DFT results

r²SCAN gives P substituting for Sc at the Σ11 (113)[1-10] symmetric tilt grain boundary in L12 Al3Sc (0.9 solute atoms per nm²) (remark: not checked against measurements) a segregation energy from the same sort of site in bulk Al3Sc (negative if bound) at the most stable site of -1.54 eV.